DFT results

When an O atom (bonded to 4 In; 3.59 Å from the defect) at an O vacancy holding one H (charge +1; as H on metal; the missing O was bonded to 2 In and 1 Zn; nearest metals In at 2.1 Å, In at 2.1 Å, Zn at 2.7 Å, Zn at 3.6 Å and Zn at 3.6 Å) in amorphous InGaZnO4 of low density (5.53 g/cm³) is calculated with DFT (r2SCAN) (remark: not checked against measurements; a learned potential made the glass; without the cell's charged background, about 0.2 eV higher per unit of positive charge; with the core hole its sign may differ), the initial-state O 1s binding-energy shift (relative to its element's mean in the defect-free film) is 0.01 eV and the initial-state O 1s binding-energy shift (relative to the same atom without the defect) is 0.10 eV.